Simulation summary

compound & system & method & WBI of the Sn–N bond to the leaving group \\
\hline
intermediate in the aqueous cleavage of the Sn-N bond of Sn(OH)3-NHSn(OH)3 (a cluster model of the oxidised surface of a nitride of Sn) by H2O2 (keeping its O-O bond) & 3 further explicit waters, etchant at 1 mol/L, a path on which the metal first binds the new group; at this point: with the bond whole and a new group other than water on the metal & ωB97M-V/SMD//B3LYP-D4 & 0.48 \\